* Sc2PdPt8Bi in #139, intermediate pair: r2SCAN near-Fermi-level density of states (DOS, window half-width ≈ 0.4 eV) 0.495 states/eV per atom, E(pair) − E(isolated defects) 0.006 eV
* CV2 in #164: HSE06 near-Fermi-level density of states (DOS, window half-width ≈ 0.4 eV) 0.342 states/eV per atom